First-principles data

Li6B7C5 (space group P-62m) | GGA-PBEsol | bulk modulus: 144 GPa
Ti4Be3N6 (space group R3m) | r2SCAN with the coupling to phonons | Sommerfeld coefficient γ in r2SCAN: 11.34 mJ/(mol K²)
Bi2SnCa (space group I-42d) | r²SCAN | volume: 40.9 Å³ per atom
Al5ScC4O (space group R3m) | r2SCAN+rVV10 | density: 3.19 g/cm³ | energy above competing phases: 52 meV/atom | cohesive energy: 5.97 eV/atom
CuAu-ordered AlCuS2, carriers: electrons | a thermal average over PBEsol's bands (fitted to HSE06's) | electrons' conductivity mass on HSE06's bands: 0.273 mₑ
Ag2KSbS4 (space group I-42m) | r2SCAN, without spin-orbit coupling, over all directions | electron effective mass: 0.28 electron masses
CdMg2As2 (space group Ibca) | r²SCAN | shear modulus: 28 GPa | Young's modulus: 71 GPa
BN (space group F-43m), carriers: holes | PBEsol, with HSE06's band energies | hole mobility from full matrix elements, along the best axis: 360 cm²/(V s) | weighted hole mobility, the mobility times the density-of-states mass to the power 3/2: 870 cm²/(V s) | momentum relaxation time of holes: 150 fs | size of the Seebeck coefficient with 10¹⁸ holes per cm³, by that model: 570 μV/K | acoustic phonons' share of the holes' resistance, to the nearest 5%: 75 % | holes' density-of-states mass on HSE06's bands: 1.79 mₑ
ordered GeSb0.5As1.5 (space group Pbam) | r2SCAN+rVV10 | volume: 25.2 Å³ per atom
(2-1-12)-oriented SnSrTeO6 surface (space group P312) | r²SCAN | surface energy: 1.08 J/m²
Si3O6I (space group R-3m) | r2SCAN+rVV10 | volume: 17.0 Å³ per atom
SrPoO3 (space group Imma) | vdW-DF-cx | formation energy: -1.92 eV per atom